Simulation summary

With GGA-PBEsol, we obtain for orthorhombic Hf₂Ti₄SiGeO₁₆ (No. 23) (remark: doubtful) a hole mass (harmonic mean over directions) of 1.990 m_e. Calculations on rhombohedral CaAlBSnO₆ (No. 146) with GGA-PBE (remark: doubtful) yield a hole mass (harmonic mean over directions) of 1.702 m_e. With PBE+D3(BJ), we obtain for rhombohedral InAlGa₂O₆ (No. 146) (remark: doubtful) a hole mass (harmonic mean over directions) of 1.659 m_e. With GGA-PBE, we obtain for AlGa3PAs2Sb (Cm) (remark: doubtful: the gap is so narrow that the bands may be inverted) a hole mass (harmonic mean over directions) of 0.076 m_e. With r²SCAN, we obtain for a 2D slab of ZrPt₂Se₂S₄ a hole mass (harmonic mean over directions) of 2.243 m_e and an energy of mixing from Zr3Se2S4 and Pt3Se2S4 as such sheets of 71.97 meV/atom. With GGA-PBEsol, we obtain for monoclinic Cs₃P₂BrCl₈ (No. 12) a hole mass (harmonic mean over directions) of 0.910 m_e and an energy of mixing from Cs3P2Cl9 and Cs3P2Br9 in the P-3m1 structure of 0.543 meV/atom. With WC, we obtain for orthorhombic Zn₄Se₂STe (No. 25) (remark: doubtful) a hole mass (harmonic mean over directions) of 0.443 m_e. With revPBE, we obtain for a 2D slab of HfSnMoS₆ (remark: doubtful: the gap is so narrow that the bands may be inverted) a hole mass (harmonic mean over directions) of 0.333 m_e. Calculations on triclinic Y₂Sc₄AlInN₈ (No. 2) with GGA-PBE yield a hole mass (harmonic mean over directions) of 0.474 m_e and an energy of mixing from YSc2InN4 and YSc2AlN4 in the C2/m structure of 8.872 meV/atom. With r²SCAN, we obtain for monoclinic Cd₄Hg₂SeSTe₄ (No. 5) a hole mass (harmonic mean over directions) of 0.141 m_e and an energy of mixing from Cd2HgSTe2 and Cd2HgSeTe2 in the Imm2 structure of -0.178 meV/atom. Calculations on cubic CaTe₂ (No. 205) with GGA-PBE yield a hole mass (harmonic mean over directions) of 0.920 m_e. With GGA-PBE, we obtain for rhombohedral ordered In₀.₈Ga₀.₂P (No. 160) a hole mass (harmonic mean over directions) of 0.110 m_e, a shear modulus (Hill average) of 33.41 GPa, a Young's modulus (Hill average) of 84.89 GPa, an elastic constant C11 of 111.1 GPa and an elastic constant C12 of 38.72 GPa. Calculations on In3Ga5Al2Sb10 (Pm) with r²SCAN (remark: doubtful: the gap is so narrow that the bands may be inverted) yield a hole mass (harmonic mean over directions) of 0.069 m_e. With PBE+D3(BJ), we obtain for orthorhombic ZnIn₂Te₂Se₂ (No. 42) a hole mass (harmonic mean over directions) of 0.151 m_e and an energy of mixing from ZnIn2Se4 and ZnIn2Te4 in the I-42m structure of 12.04 meV/atom. Calculations on a 2D slab of monoclinic ordered MoS₀.₅Se₁.₅ (No. 8) (layer count 1) with optB88-vdW yield a hole mass (harmonic mean over directions) of 0.666 m_e. Calculations on trigonal ScGe₂SbSe₅ (No. 156) with rev-vdW-DF2 (remark: doubtful) yield a hole mass (harmonic mean over directions) of 0.927 m_e. With GGA-PBEsol, we obtain for rhombohedral CaCdC₂O₆ (No. 148) a hole mass (harmonic mean over directions) of 1.960 m_e, a highest zone-centre vibration of the computed cell of 1409 cm⁻¹ and an energy of mixing from CaCO3 and CdCO3 in the R-3c structure of -0.702 meV/atom. With GFN1-xTB (tight binding), we obtain for monoclinic SnSi₅C₆ (No. 6) a hole mass (harmonic mean over directions) of 0.894 m_e, a shear modulus (Hill average) of 124.2 GPa, a Young's modulus (Hill average) of 307.8 GPa and a highest zone-centre vibration of the computed cell of 834.9 cm⁻¹. With rev-vdW-DF2, we obtain for a 2D slab of monoclinic ordered InTe₀.₅Se₀.₅ (No. 8) (2-layer slab) a hole mass (harmonic mean over directions) of 2.146 m_e. With WC, we obtain for monoclinic Al₃Ga₃As₂P₄ (No. 8) a hole mass (harmonic mean over directions) of 0.218 m_e and an energy of mixing from AlGaAs2 and AlGaP2 in the Cm structure of 1.018 meV/atom. Calculations on rhombohedral MgCdZn₂S₄ (No. 160) with GGA-PBEsol yield a hole mass (harmonic mean over directions) of 0.497 m_e, a shear modulus (Hill average) of 23.37 GPa, a Young's modulus (Hill average) of 62.84 GPa, an elastic constant C11 of 99.81 GPa and an elastic constant C12 of 52.12 GPa. Calculations on a sheet of GeO (P4/nmm) (1 layer) with rev-vdW-DF2 (remark: doubtful) yield a hole mass (harmonic mean over directions) of 7.211 m_e. Calculations on a 2D slab of orthorhombic SnO (No. 31) (3-layer slab) with rev-vdW-DF2 yield a hole mass (harmonic mean over directions) of 2.323 m_e. With rVV10, we obtain for a sheet of WMoO6 (Pmn21) (1 layer) a hole mass (harmonic mean over directions) of 1.220 m_e. Calculations on monoclinic Ge₅SiAsP₅ (No. 8) with r²SCAN+D3(BJ) yield a hole mass (harmonic mean over directions) of 0.377 m_e. With GGA-PBE, we obtain for Mg4Ge2SnSiN8 (P1) (remark: doubtful) a hole mass (harmonic mean over directions) of 1.971 m_e. Calculations on orthorhombic YScAl₂N₄ (No. 65) with GGA-PBE yield a hole mass (harmonic mean over directions) of 0.271 m_e and a highest zone-centre vibration of the computed cell of 717.8 cm⁻¹. With PW91, we obtain for Sb4S3Te3 (C2/m) a hole mass (harmonic mean over directions) of 0.315 m_e. Calculations on rhombohedral GeSb₂S₂Te₂ (No. 160) with rev-vdW-DF2 yield a hole mass (harmonic mean over directions) of 0.259 m_e. With GGA-PBE, we obtain for Mg5HgSTe2Se3 (Cm) a hole mass (harmonic mean over directions) of 0.485 m_e. Calculations on monoclinic Mg₂Cd₂ZnHgO₆ (No. 8) with r²SCAN (remark: doubtful) yield a hole mass (harmonic mean over directions) of 0.623 m_e. Calculations on Pb7S6Se (C2/m) with GGA-PBE (remark: doubtful) yield a hole mass (harmonic mean over directions) of 0.146 m_e.